Simulation summary

At the rev-vdW-DF2 level, the band of the Hf-N stretch of N bonded to two C and Hf (mixed with the skeletal bend at N bonded to two C and Hf; symmetric N-C stretch of CH3 bonded to N; one mode per cell) at the reacting site before the step O-Hf(C5H5)(NMe2)(OH)* + H2O → O-Hf(C5H5)(OH)2* + HNMe2 (earlier: HfCp(NMe2)3 binds at O-H and loses NMe2 as HNMe2, then H2O replaces the grafted group's NMe2 with OH, releasing HNMe2) on (101) surface of α-cristobalite SiO2 with 4.9 Q³ silanols/nm² (cell area 1.6 nm²) shows a ⟨d⟩ of the stretching bonds of 2.052 Å.